DFT (PBEsol) predicts that Al3 Co2 Fe1 [P4/mmm, #123] has an a-axis lattice constant of 2.826 Å, a unit-cell parameter c of 8.499 Å, a density ρ of 6.228 g cm⁻³, a ⟨dNN⟩ of 2.443 Å and a minimum atomic pair distance r_min of 2.443 Å.
DFT (PBEsol) predicts that a Br_{Te} center (site 5 of 6) in Cd5 Mg2 S1 Te6 [Cm, #8] (on 1 of 12 sublattice sites) has a substitution energy of 0.28 eV.
vdW-DF3-opt2 gives the (100) surface of α-V2O5 [Pmmn] (7.1 Å film) a CBM depth below vacuum of 5.85 eV. As measured, V2O5 (Pmmn) has an electron affinity of 6.46 eV.
AM05 predicts that a neutral V_{Se} center in indium(I) selenide [P63/mmc, #194] (24-atom simulation cell, In-rich chemical potentials) (remark: doubtful: it includes the strain energy of another functional's geometry) has a formation enthalpy of 1.18 eV.
DFT (PBEsol) predicts that an Er_{La} center in rhombohedral LAO (on 1 of 8 sublattice sites) has a substitution energy of 0.95 eV.
HSE06 hybrid DFT gives Ge2 O5 Zn1 [C2/c, #15] a calculated band gap of 3.94 eV.
HSE12 predicts that a (100) slab of Ba2 O5 Rb1 Ta1 [Immm, #71] (film 8.1 angstroms in thickness) has a calculated band gap of 3.80 eV.
r²SCAN+D3(BJ) gives a 2D sheet of Pd1 S6 Ti2 [P-1, #2] (layer number N = 1) a calculated lowest direct bandgap of 0.724 eV.
DFT-LDA gives a S_{Te} center (site 1 of 4) in ordered In0.875Ga0.125Te0.5Se0.5 [Pm, #6] (on 1 of 8 sublattice sites) (remark: doubtful: the k-points may have missed a band edge, or a crossing of bands) a calculated energy gap between occupied and unoccupied states of 0.105 eV.
PBEsol+DMFT predicts that C2 Fe1 Gd1 [Amm2, #38] (remark: 4f levels left out) has a calculated band gap of 0.00 eV.
r2SCAN meta-GGA predicts that a (110) slab of Co1 Fe7 [Fmmm, #69] (film 9.9 angstroms in thickness) (remark: doubtful) has a surface energy per unit area of 2.48 J/m2.
r2SCAN meta-GGA predicts that a Cd_{Ge} center in A15 V3Ge [Pm-3n, #223] (on 1 of 8 sublattice sites) has a substitution energy of 2.80 eV.